Simulation summary

With r2SCAN, we obtain for Cs3AlO3 (P21/c) an electron Fröhlich parameter αe of 3.70, a conduction-band polaron binding energy of 115 meV, an electron-polaron mass m_pol of 1.1 m_e, a Frohlich coupling strength for holes of 22.2 and an average ħω_LO of 29 meV.
With r2SCAN+rVV10 and r2SCAN, we obtain for B1 CaPo an electron Fröhlich parameter αe of 0.955, a conduction-band polaron binding energy of 24 meV, an electron-polaron mass m_pol of 0.43 m_e, a Frohlich coupling strength for holes of 0.954, a hole-polaron binding energy Eb of 24 meV and a m* (hole polaron) of 0.60 m_e.
With r2SCAN, we obtain for Hg6Si2O7 (C2/m) an electron Fröhlich parameter αe of 1.60, a conduction-band polaron binding energy of 58 meV, an electron-polaron mass m_pol of 0.71 m_e, a Frohlich coupling strength for holes of 2.15, a hole-polaron binding energy Eb of 83 meV and a m* (hole polaron) of 1.6 m_e.
Calculations on Ba2BiAlS5 (Cmc21) with r2SCAN+rVV10 and r2SCAN yield an electron Fröhlich parameter αe of 2.57, a conduction-band polaron binding energy of 73 meV, a Frohlich coupling strength for holes of 3.13, a hole-polaron binding energy Eb of 91 meV, a m* (hole polaron) of 2.7 m_e and an average ħω_LO of 28 meV.